Computed values

At the PBEsol on HSE06 geometries level, a Si dangling bond (backed by three Si, a centre of the Pb family) (charge 0; spin moment 1 μB; 1.2 Å into the Si from the interface; nearest its centre are Si at 0.0 Å, Si at 2.4 Å and Si at 2.4 Å) in a stack of SiO2 film on the Si(110) substrate in model 2 (remark: atoms' shifts narrowly missed their lab check; one small model of the interface) shows a change in Si 2p binding energy on introducing the defect (initial-state model, single atom, lower in value of 2 kinds of site 3.7 Å from the defect centre) of -0.02 eV, a defect-induced ΔEB(Si 2p) (initial state, one atom 3.7 Å from the defect center, higher of 2 distinct values there) of 0.05 eV, an initial-state O 1s binding energy shift due to the defect, for a single atom 3.7 Å from the defect centre of -0.01 eV, a change in Si 2p binding energy on introducing the defect (initial-state model, single atom, lower in value of 2 kinds of site 3.8 Å from the defect centre) of -0.01 eV, a defect-induced ΔEB(Si 2p) (initial state, one atom 3.8 Å from the defect center, higher of 2 distinct values there) of 0.05 eV and a mean initial-state Si 2p core-level shift (CLS) in binding energy due to the defect for 2 atoms at 3.9 Å from its centre of -0.01 eV.